a free-standing (010) slab of polar orthorhombic (Pca21) HfO₂ with 6 cation layers (P ∥ c, 2 × (O → NH) per face, 26 Å² cell) was studied in r2SCAN+rVV10 (remark: not checked against measurements), where its cation interlayer relaxation Δd_1,2 vs. bulk (counted from the surface inward, top and bottom averaged) equals 0.9 %, its cation interlayer relaxation Δd_2,3 vs. bulk (counted from the surface inward, top and bottom averaged) equals 0.0 % and its cation interlayer relaxation Δd_3,4 vs. bulk (counted from the surface inward, top and bottom averaged) equals 0.2 %.
a free-standing (100) slab of polar orthorhombic (Pca21) Hf₀.₅Zr₀.₅O₂ with 6 cation layers (Ps along c, interleaved Hf and Zr atomic layers, double-sided H₂O adsorption, 2 per side per 26 Å² cell) was studied in r2SCAN+rVV10 (remark: not checked against measurements), where its (d_1,2 − d_bulk)/d_bulk for cation planes numbered from the +P face equals 0.9 %, its (d_2,3 − d_bulk)/d_bulk for cation planes numbered from the +P face equals 0.2 %, its (d_3,4 − d_bulk)/d_bulk for cation planes numbered from the +P face equals 0.1 %, its (d_4,5 − d_bulk)/d_bulk for cation planes numbered from the +P face equals 0.0 % and its (d_5,6 − d_bulk)/d_bulk for cation planes numbered from the +P face equals 0.3 %.
a free-standing (110) film of 8 cation layers cut from cubic (Fm-3m) ZrO2 (with 3 H2O taken up on each face per 36 Å² cell) was studied in r2SCAN+rVV10 (remark: not checked against measurements; the film left that phase as it relaxed, and what it became depends on the search), where its cation interlayer relaxation Δd_1,2 vs. bulk (counted from the surface inward, top and bottom averaged) equals -3.9 %, its cation interlayer relaxation Δd_2,3 vs. bulk (counted from the surface inward, top and bottom averaged) equals 7.7 %, its cation interlayer relaxation Δd_3,4 vs. bulk (counted from the surface inward, top and bottom averaged) equals 1.2 % and its cation interlayer relaxation Δd_4,5 vs. bulk (counted from the surface inward, top and bottom averaged) equals 4.2 %.
Within r2SCAN+rVV10, a freestanding GaN thin film with (101̄0) orientation and 6 cation layers derived from the wurtzite structure (P63mc) (2 adsorbed HCl per face in a 2×1 cell (33 Å²)) (remark: not checked against measurements) is found to have a cation interlayer relaxation Δd_1,2 vs. bulk (counted from the surface inward, top and bottom averaged) of 0.3 %, a cation interlayer relaxation Δd_2,3 vs. bulk (counted from the surface inward, top and bottom averaged) of -0.1 % and a cation interlayer relaxation Δd_3,4 vs. bulk (counted from the surface inward, top and bottom averaged) of -0.1 %.
Within r2SCAN+rVV10, an unsupported (100) nanosheet of 4 cation layers taken from the Pbcn polymorph of TiO₂ (isostructural with α-PbO₂) (Miller indices referred to a 4.5 × 5.5 × 4.9 Å cell, clean surface) (remark: this method missed its lab check) is found to have a cation interlayer relaxation Δd_1,2 vs. bulk (counted from the surface inward, top and bottom averaged) of -1.4 % and a cation interlayer relaxation Δd_2,3 vs. bulk (counted from the surface inward, top and bottom averaged) of -0.9 %.